{"compound": "β-MoGe2", "space_group": "I4/mmm", "system": "+2.4% shear strain between [100] and [001]", "method": "PET-OMat-S (machine-learned potential)", "energy relative to the unstrained cell [meV/atom]": 3.475, "shear stress [GPa]": 2.987}
{"compound": "orthorhombic SnPb2SSe2", "space_group": "Immm, No. 71", "system": "+0.75% [100] uniaxial strain", "method": "PET-OMat-S (machine-learned potential)", "energy relative to the unstrained cell [meV/atom]": 0.219, "uniaxial stress, positive in tension [GPa]": 0.331}
{"compound": "rhombohedral Al2YLaO6", "space_group": "R32, No. 155", "system": "+2.4% [11-20] uniaxial strain", "method": "PET-MAD-S 1.6+D3(BJ) (machine-learned potential)", "remark": "doubtful: the cells may differ in a second way, such as a distortion that only some of them made, so their differences needn't come from the stated change", "energy relative to the unstrained cell [meV/atom]": 3.799}
{"compound": "rhombohedral Ti4WC5", "space_group": "R-3m, No. 166", "system": "-2.25% biaxial strain in (0001), no Poisson relaxation", "method": "PET-OMat-S (machine-learned potential)", "energy relative to the unstrained cell [meV/atom]": 21.74, "mean in-plane stress, positive in tension [GPa]": -15.91}